Calculated properties

## substitutional H on an O site in amorphous indium silicon oxide (In/Si = 5/1), averaged over sites, EF = CBM, ½O2 and ½H2 references
HSE06 (relaxed in HSE06) results
remark: a learned potential made the glass; not checked against measurements
ΔEf (charge +1): 2.97 eV

## gallium vacancy near the interface of SiO2 with the two polar faces of Al0.25Ga0.75N, 5.8 Å into the Al0.25Ga0.75N from interface 1, the metal face, (0001), of Al0.25Ga0.75N against SiO2, at a site bonded to 4 N, Fermi level at the VBM of Al0.25Ga0.75N, against α-Ga
HISS results
remark: one site in one model; the defect moves or rebonds away from this site; not converged with the cell's size; an unsure charge correction; a hybrid's energy for a metal is a doubtful reference; not checked against measurements
ΔEf, charge state +4: 3.50 eV

## Zr(C2H5)F3 at Al-terminated ZrAl3(110) (D0₂₃ phase)
rev-vdW-DF2 results
remark: this method missed its lab check
energy of formation from Zr(s), CH4(g), HF(g) and H2(g): -5.55 eV

## oxygen vacancy near the interface between Al2O3 and As-terminated In0.5Ga0.5As(001), 3.6 Å into the amorphous Al2O3 from interface 2, the lower As-terminated (001) face of In0.5Ga0.5As against Al2O3, at a site bonded to 3 Al, Fermi level at the VBM of In0.5Ga0.5As, against O2 molecules
HISS results
remark: one site in one model; includes a wider rearrangement of the stack; not checked against measurements
ΔEf, charge state +1: 6.57 eV